DFT results

| crystal | space group | theory | lightness in the CIE L*a*b* color space | a* coordinate in CIELAB color space | color parameter b* | colour coordinate C* (CIELAB) |
|---|---|---|---|---|---|---|
| cubic ZrNiCuIn intermetallic | F-43m, no. 216 | DFT-r2SCAN | 70 | 5 | -3 | 5 |
| Ca2ZrTaN4 | P2/m | DFT-r2SCAN | 47 | -3 | -20 | 20 |
| Sn3Te2S | C2/c | r2SCAN+rVV10 | 85 | -2 | 0.00 | 2 |
| monoclinic SrPdAg3 intermetallic | P21/m, no. 11 | DFT-r2SCAN | 80 | 5 | 9 | 10 |
| FrInTe | Cmcm | r2SCAN+rVV10 | 56 | -3 | -8 | 9 |
| orthorhombic RhCu5Zn2 intermetallic | Pbam, no. 55 | DFT-r2SCAN | 84 | -2 | 2 | 3 |
| orthorhombic hafnium zinc carbide Hf4ZnC2 | Cmcm, no. 63 | DFT-r2SCAN | 69 | 4 | 0.00 | 4 |
| orthorhombic vanadium ruthenium arsenide V2Ru5As | Pbam, no. 55 | DFT-r2SCAN | 85 | 0.00 | -1 | 1 |
| tetragonal lanthanum platinum phosphide LaPt2P2 | I4/mmm, no. 139 | DFT-r2SCAN | 74 | 0.00 | 1 | 1 |
| orthorhombic zirconium palladium carbide Zr6PdC4 | Cmcm, no. 63 | DFT-r2SCAN | 71 | 1 | 0.00 | 1 |
| hcp Tm | P63/mmc, no. 194 | DFT-r2SCAN | 77 | -3 | -1 | 3 |
| hexagonal Nb2RuZn3 intermetallic | P63/mmc, no. 194 | DFT-r2SCAN | 81 | 1 | -1 | 1 |